1. KLaTc2O6 [Pmn21], (011) surface: DFT-r2SCAN surface energy per unit area 1.24 J/m2
2. NiCo3Fe4 [No. 229], (110) surface: DFT-r2SCAN surface energy per unit area 2.40 J/m2
3. hexagonal SnMn3 [No. 194], (11-20) surface: DFT-r2SCAN surface energy per unit area 1.23 J/m2
4. RhV [No. 221], (110) surface: DFT-r2SCAN surface energy per unit area 2.11 J/m2
5. BiK3Te3 [No. 198], (100) surface: r2SCAN+rVV10 surface energy per unit area 0.28 J/m2
6. BiAc3S3 [No. 161], (10-10) surface: r2SCAN+rVV10 (remark: may be polar) surface energy per unit area 0.81 J/m2
7. divanadium phosphide [No. 38], (010) surface: DFT-r2SCAN surface energy per unit area 2.28 J/m2
8. Th2SbON [I-4m2], (001) surface: r2SCAN+rVV10 surface energy per unit area 1.36 J/m2
9. LiFe4N4 [P21/m], (014) surface: DFT-r2SCAN surface energy per unit area 0.94 J/m2
10. MoNbKO6 [No. 100], (210) surface: r2SCAN+rVV10 surface energy per unit area 0.92 J/m2
11. PtRh3Mn4 [No. 123], (112) surface: DFT-r2SCAN surface energy per unit area 2.03 J/m2
12. FeMnSi [No. 62], (112) surface: DFT-r2SCAN surface energy per unit area 1.95 J/m2
13. In2CrTi5 [No. 140], (110) surface: DFT-r2SCAN surface energy per unit area 1.53 J/m2
14. MnCs3Cl5 [No. 140], (111) surface: r2SCAN+U+rVV10 surface energy per unit area 0.30 J/m2
15. Y2NiIr [P21/m], (101) surface, no spin: DFT-r2SCAN surface energy per unit area 1.29 J/m2
16. InGeTe [No. 166], (0001) surface: r2SCAN+rVV10 surface energy per unit area 0.12 J/m2
17. Pd5CoTi2 [No. 139], (100) surface: DFT-r2SCAN surface energy per unit area 2.09 J/m2
18. Mn2Li6ON2S [No. 7], (10-1) surface: DFT-r2SCAN (remark: may be polar) surface energy per unit area 0.97 J/m2
19. TlPm3Ca3GeN2 [No. 166], (12-32) surface: r2SCAN+rVV10 surface energy per unit area 1.27 J/m2
20. LiAlH4 [P21/c], (010) surface: DFT-r2SCAN surface energy per unit area 0.49 J/m2
21. Bi3HfIr4O14 [R-3m], (02-21) surface: DFT-r2SCAN surface energy per unit area 1.20 J/m2
22. AgZn2GaS4 [Pmn21], (120) surface: r2SCAN+rVV10 surface energy per unit area 0.57 J/m2
23. BeSc2C2 [No. 139], (110) surface: r2SCAN+rVV10 surface energy per unit area 1.42 J/m2
24. Ba8Mn3Os4WO24 [R-3m], (0001) surface: r2SCAN+U surface energy per unit area 1.20 J/m2